Computed values

[DFT (PBEsol)] VRh (P2/m), (001) slab, 6.5 Å thick film: surface energy = 2.7 J/m2
[r2SCAN+rVV10] TiNiGe2 (P4/nmm), (100) surface, 11.0 Å film: surface energy = 2.0 J/m2
[r2SCAN+SOC] Ag₂GeTe₃ (Imm2), (100) slab, 8.9 Å thick film (remark: doubtful: it includes the strain energy of another functional's geometry): surface energy = 0.2 J/m2
[HISS] Ti₄W (P2₁/m), (010) slab, 6.9 Å thick film (remark: doubtful: it includes the strain energy of another functional's geometry): surface energy = 2.5 J/m2
[DFT-LDA] SnSe₃ (P2₁/m), (100) slab, 11.2 Å thick film (remark: doubtful: it includes the strain energy of another functional's geometry): surface energy = 0.3 J/m2
[DFT (PBEsol)] YPt₂Cu (I4/mmm), (100) slab, 4.1 Å thick film: surface energy = 1.7 J/m2
[PET-OMat-S (machine-learned potential)] Zr2MoSi6 (C222), (001) surface, 20.0 Å film: surface energy = 1.3 J/m2
[hybrid DFT (HSE06)] Ba₅Zn₄Ga (P4/mmm), (110) slab, 11.3 Å thick film (remark: doubtful: it includes the strain energy of another functional's geometry): surface energy = 0.4 J/m2